Calculated properties

At the PBEsol level, SrN₃Br (P2₁/m) shows a static dielectric constant of 9.

According to PBEsol, CsBiS₂ (R3̄m) has an elastic Debye temperature of 214.2 K.

At the r²SCAN level, Ca₄Sn₂SeS₇ (Pm) shows a hole mass (harmonic mean over directions) of 1.037 m_e, a highest zone-centre vibration of the computed cell of 329.1 cm⁻¹ and an energy of mixing from Ca2SnS4 and Ca2SnSe4 in the Pbam structure of -4.176 meV/atom.

According to r2SCAN+D4, Cs₂Ac₂SeS₃ (Pm) (under uniaxial strain of +1.6% in the [100] direction, other dimensions fixed) has a mean electronic relative permittivity of 4.170 and a long-wavelength refractive index (mean over directions) of 2.042.